First-principles data

Crystal & System & Method & Remark & Result \\
\hline
dissociation of adsorbed CH3CHCHC into CH2CHCHC* and H* on Al-terminated θ-CuAl2(001) & - & r2SCAN+rVV10//rev-vdW-DF2 & not checked against measurements & reaction energy relative to isolated adsorbed species, without coadsorbate interactions 0.32 eV \\
P21/c monoclinic phase of Hf0.5Zr0.5O2 with Ga dopants at 12.5% of cation sites and charge-neutralizing O vacancies at 3.12% of sites & unstressed, disorder represented by a single Hf14Zr14Ga4O62 quasirandom cell & r2SCAN+rVV10 & - & density ρ 7.643 g/cm³; effective polar optical phonon frequency 344 1/cm \\
CNH2* → NH2* + C* on the Si/Ti-terminated C54-TiSi2(131) surface (a < b < c) & - & harmonic transition-state theory on r2SCAN+rVV10//rev-vdW-DF2 & the same calculation in rev-vdW-DF2 missed its lab check on barriers; the surface itself rearranges & base-10 logarithm of the forward reaction rate constant in s⁻¹ at 200 °C 2.7; base-10 logarithm of the forward reaction rate constant in s⁻¹ at 300 °C 4.6; base-10 logarithm of the forward reaction rate constant in s⁻¹ at 400 °C 6.0; log10 of the reverse rate constant in s⁻¹ at 300 °C, per site at unit coverages 1.6 \\
hydroxylated m-HfO2(001) slab with 7.6 bridge-bonded OH per nm² of surface & Cl atom (in Cl3Hf; bonded to Hf, and to Hf of the surface; accepting an H bond from O) of the adsorbed product of the step O-H* + HfCl4 → O-HfCl3* + HCl, 0.95 nm⁻² coverage & r2SCAN ΔSCF on r2SCAN+rVV10 geometries & its lab check passed, but had no case like this; the product may have lower forms & Cl 2p3/2 BE (vs. E_vac of the adsorbate-free surface, one-point calibration to experiment) 204.18 eV \\